Simulation summary

Q: What does r²SCAN+rVV10 give for Ag5SbPON (space group P21)?
A: The density is 7.77 g/cm³, the energy above competing phases is 70 meV/atom, the cohesive energy is 3.69 eV/atom and the states at Fermi level is 0.18 per eV per atom.

Q: What does r2SCAN give for tetragonal Hf2Nb3S2 (space group I4/mmm, tetragonal)?
A: The density is 9.10 g/cm³, the energy above competing phases is 65 meV/atom, the cohesive energy is 6.32 eV/atom and the states at Fermi level is 0.66 per eV per atom.

Task: estimate the r2SCAN result for Mn5Ga3 (space group P4/mmm).
Answer: density 7.16 g/cm³, cohesive energy 3.27 eV/atom and states at Fermi level 0.57 per eV per atom

Task: estimate the r²SCAN+rVV10 result for triclinic AgSiTe2 (space group P-1, triclinic).
Answer: density 5.50 g/cm³, energy above competing phases 7 meV/atom and cohesive energy 3.33 eV/atom

Q: What does r2SCAN give for monoclinic Ta5Ge (space group Pm, monoclinic)?
A: The density is 15.40 g/cm³, the energy above competing phases is 61 meV/atom, the cohesive energy is 7.44 eV/atom and the states at Fermi level is 0.60 per eV per atom.

Task: estimate the r2SCAN result for triclinic Ag3InGeO5 (space group P-1, triclinic).
Answer: density 7.21 g/cm³ and energy above competing phases 67 meV/atom

Task: estimate the r²SCAN+rVV10 result for tetragonal Co3Ga2 (space group P4/mmm, tetragonal).
Answer: density 9.15 g/cm³, energy above competing phases 20 meV/atom, cohesive energy 4.36 eV/atom and states at Fermi level 0.51 per eV per atom

Task: estimate the r²SCAN+U result for monoclinic Fe2O3 (space group Pc, monoclinic).
Answer: density 4.82 g/cm³ and energy above competing phases 30 meV/atom
In experiments on Fe2O3 (hematite, R-3c), the density is 5.1 g/cm³ (natural mineral).

Q: What does r2SCAN give for Li7O3 (space group P63/mmc)?
A: The density is 1.57 g/cm³, the energy above competing phases is 190 meV/atom, the cohesive energy is 3.55 eV/atom and the states at Fermi level is 0.05 per eV per atom.

Q: What does r²SCAN+U give for monoclinic NaV4O8 (space group Cm, monoclinic)?
A: The density is 4.07 g/cm³ and the energy above competing phases is 47 meV/atom.

Q: What does r2SCAN give for SmTc2Si2 (space group I4/mmm) (no spin)?
A: The density is 7.66 g/cm³ and the states at Fermi level is 0.885 per eV per atom.

Task: estimate the r2SCAN result for rhombohedral Fe8Sn (space group R-3, rhombohedral).
Answer: density 8.26 g/cm³, energy above competing phases 24 meV/atom, cohesive energy 4.49 eV/atom and states at Fermi level 0.51 per eV per atom